Computed values

- Sc3Zr3MnTe2 (P-62m): DFT-r2SCAN bare intraband plasma frequency ħω_p 2.28 eV, minimum Drude plasma frequency over polarization directions 1.60 eV, lowest volume plasmon energy Ep 16.40 eV, percentage of solar radiation absorbed by an opaque slab 48 %, visible light transmittance of a 10 nm film 30 %, width of the hyperbolic frequency range 0.00 eV
- CaPd2 (P6_3/mmc): DFT-r2SCAN bare intraband plasma frequency ħω_p 3.03 eV, minimum Drude plasma frequency over polarization directions 2.56 eV, lowest volume plasmon energy Ep 8.45 eV, quasi-static Q_LSPR (−ε1/ε2) at 633 nm 0.03, percentage of solar radiation absorbed by an opaque slab 42 %, visible light transmittance of a 10 nm film 27 %
- Y3ZnTe2 (Immm): r2SCAN+rVV10 bare intraband plasma frequency ħω_p 2.90 eV, minimum Drude plasma frequency over polarization directions 2.53 eV, lowest volume plasmon energy Ep 14.62 eV, percentage of solar radiation absorbed by an opaque slab 56 %, visible light transmittance of a 10 nm film 46 %, width of the hyperbolic frequency range 0.00 eV
- Pd5PtAu6 (Immm): DFT-r2SCAN bare intraband plasma frequency ħω_p 6.06 eV, minimum Drude plasma frequency over polarization directions 5.96 eV, quasi-static Q_LSPR (−ε1/ε2) at 633 nm 0.51, percentage of solar radiation absorbed by an opaque slab 33 %, visible light transmittance of a 10 nm film 29 %, width of the hyperbolic frequency range 0.00 eV